Simulation summary

paired Y_Hf and V_O at the 180° DW on (010) in o-HfO2 (Pca2_1), tetragonal mode preserved across the wall, polar layers in registry, q = +1, defect pair at (0, 0, 0) and (-0.25, -0.25, 0.25) in the nonpolar parent cell, 3-fold coordinated O site, one pair per 53 Å² of wall / r²SCAN+rVV10 / shortest bond length of Y at its most favourable position at the domain wall: 2.18 Å / net Bader charge of Y at its preferred position at the wall: 2.24 e / distance from Y to its nearest bonded neighbor in the preferred domain: 2.17 Å / Bader charge on Y in the energetically favored domain: 2.22 e
paired Y_Zr and V_O at the 180° DW on (010) in o-ZrO2 (Pca2_1), tetragonal mode preserved across the wall, polar layers in registry, q = +1, defect pair at (0, 0, 0) and (0.25, -0.25, 0.25) in the nonpolar parent cell, 3-fold coordinated O site, one pair per 54 Å² of wall / r²SCAN+rVV10 / shortest bond length of Y at its most favourable position at the domain wall: 2.15 Å / net Bader charge of Y at its preferred position at the wall: 2.24 e / distance from Y to its nearest bonded neighbor in the preferred domain: 2.12 Å / Bader charge on Y in the energetically favored domain: 2.22 e
Y substituting for Al at the 180° domain wall on (21-30) in wurtzite AlN, IDB*, kink density 1 per 2.5 cells, wall displacement via kink migration, charge 0, wall coverage one defect per 82 Å² / r²SCAN+rVV10 / shortest bond length of Y at its most favourable position at the domain wall: 2.15 Å / net Bader charge of Y at its preferred position at the wall: 1.98 e / distance from Y to its nearest bonded neighbor in the preferred domain: 2.16 Å / Bader charge on Y in the energetically favored domain: 1.97 e
paired Y_Hf and V_O at the 180° DW on (010) in o-Hf0.5Zr0.5O2 (Pca2_1), tetragonal displacement pattern kept, polar layers unshifted, cations ordered on alternate (001) planes, +1 charge state, defect at (x, y, z) = (0, 0, 0) and (-0.25, -0.25, -0.25) of the nonpolar parent cell, 3-fold O site, areal defect density 1/(53 Å²) on the wall / r²SCAN+rVV10 (remark: the defect changes its form as the wall passes) / distance from Y to its nearest bonded neighbor in the preferred domain: 2.12 Å / Bader charge on Y in the energetically favored domain: 2.22 e